Calculated properties

## Fe2CS [Pmc21]
DFT (PBEsol) results
ΔE_f: -0.07 eV per atom

## rhombohedral Si₂HfMo₂N₅ [#160]
DFT (PBE) results
remark: doubtful: it includes the strain energy of another functional's geometry
ΔE_f: -0.45 eV per atom

## monoclinic GeSi₅N₈ [#6]
SevenNet-l3i5 (machine-learned potential) results
ΔE_f: -0.95 eV per atom

## Hf3S4Se2 [P-3m1], P-3m1 order with 17% unlike pairs
PET-MAD-S 1.6+D3(BJ) (machine-learned potential) results
ΔE_f: -1.78 eV per atom

## triclinic Pb₄AsTe₂Br [#1], P1 ordered phase
DFT (PBE) results
ΔE_f: -0.42 eV per atom

## Sc2AlGaN4 [Pmmm]
PET-OMat-S (machine-learned potential) results
ΔE_f: -1.18 eV per atom

## tetragonal PbTiBa₂O₆ [#123]
DFT (PBEsol) results
ΔE_f: -2.46 eV per atom

## NdFe3B4 [Pm]
MACE-MPA-0 (machine-learned potential) results
ΔE_f: -0.22 eV per atom